compound  system  theory  remark  Ω_rel at q = 0 [Å^3]  slope of the defect formation energy versus biaxial strain in the (001) plane (tensile positive) for charge state 0 [meV/%]  strain derivative of the defect formation energy under uniaxial tension along [100], charge state 0 [meV/%]
monoclinic HfO₂  Lu-Ta pair (Lu(Hf)–Ta(Hf)), in its lowest form at each charge  HSEsol  not checked against measurements  1.1  -20  -8